Calculated properties

Pca2₁ Hf0.5Zr0.5O2 with 6.25% Sr on cation sites, compensated by vacancies on 3.12% of O sites, (001) film, 0% biaxial strain, Hf15Zr15Sr2O62 SQS cell, homogeneous polarization switching with polar and spacer layers interchanged / DFT (LDA) (remark: the same calculation in r2SCAN+rVV10 missed its lab check; real films switch at far lower fields) / Ec (intrinsic, max. path slope, forward): 6.6 MV/cm / Ec,int from the path's maximum slope, backward direction: 3.2 MV/cm
Zn-Zr co-doped wurtzite GaN with 16.7% Zn and 16.7% Zr on the cation sites, ε = 0% (biaxial), (0001) film, Ga32Zn8Zr8N48 SQS supercell, collective wurtzite-to-wurtzite inversion via the layered-hexagonal geometry / DFT (PBEsol) (remark: the same calculation in r2SCAN+rVV10 missed its lab check; real films switch at far lower fields) / Ec (intrinsic, max. path slope, forward): 28.8 MV/cm / Ec,int from the path's maximum slope, backward direction: 28.8 MV/cm
wurtzite AlN with Mg on 16.7% of the cation sites and Hf on 16.7% of the cation sites, (0001) film at +1% biaxial strain, one quasi-random Al32Mg8Hf8N48 cell, uniform polarization reversal through the layered hexagonal structure / DFT (PBEsol) (remark: the same calculation in r2SCAN+rVV10 missed its lab check; real films switch at far lower fields) / Ec (intrinsic, max. path slope, forward): 17.1 MV/cm / Ec,int from the path's maximum slope, backward direction: 16.6 MV/cm
polar orthorhombic (Pca21) ZrO2 with Nd on 6.25% of the cation sites and compensating vacancies on 1.56% of the O sites, (111) film at +2% biaxial strain, one quasi-random Zr30Nd2O63 cell, uniform polarization reversal through the tetragonal structure / DFT (r2SCAN) (remark: the same calculation in r2SCAN+rVV10 missed its lab check; probably an upper bound; the tetragonal structure is distorted; real films switch at far lower fields) / Ec (intrinsic, max. path slope, forward): 13.4 MV/cm / Ec,int from the path's maximum slope, backward direction: 3.8 MV/cm
Pca2₁ Hf0.5Zr0.5O2, (011) film with εxx = εyy = +2% in the film plane, one Hf16Zr16O64 SQS supercell, homogeneous reversal via space group Pbcm, O atoms traversing the cation planes / DFT (LDA) (remark: the same calculation in r2SCAN+rVV10 missed its lab check; real films switch at far lower fields) / Ec (intrinsic, max. path slope, forward): 15.6 MV/cm / Ec,int from the path's maximum slope, backward direction: 15.9 MV/cm
O-deficient orthorhombic Pca2_1 Hf0.5Zr0.5O2 with uncompensated vacancies on 1.56% of the O sites, uniform switching through the tetragonal structure, (111) film, ε_biax = +2%, one quasirandom Hf16Zr16O63 cell / DFT (LDA) (remark: the same calculation in r2SCAN+rVV10 missed its lab check; real films switch at far lower fields) / Ec (intrinsic, max. path slope, forward): 12.5 MV/cm / Ec,int from the path's maximum slope, backward direction: 10.5 MV/cm
polar Pca2₁ phase of Hf0.5Zr0.5O2 with 3.12 cat.% Sr and 6.25 cat.% Ta, zero stress, single Zr15Hf14Ta2SrO64 SQS cell, homogeneous polarization switching with polar and spacer layers interchanged / r2SCAN+rVV10 (remark: this method missed its lab check; real films switch at far lower fields) / Ec (intrinsic, max. path slope, forward): 12.8 MV/cm / Ec,int from the path's maximum slope, backward direction: 12.8 MV/cm
polar o-HfO2 co-doped with cation-site Sc (3.12%) and anion-site H (1.56%), zero pressure, single Hf31ScO63H SQS realization, uniform (no nucleation or domain walls) switching through the tetragonal phase / DFT (PBEsol) (remark: the same calculation in r2SCAN+rVV10 missed its lab check; real films switch at far lower fields) / Ec (intrinsic, max. path slope, forward): 17.8 MV/cm / Ec,int from the path's maximum slope, backward direction: 17.2 MV/cm